First-principles data

tetragonal HfNbMn2 [P4/mmm] by BEEF-vdW => volume 15.1 Å³ per atom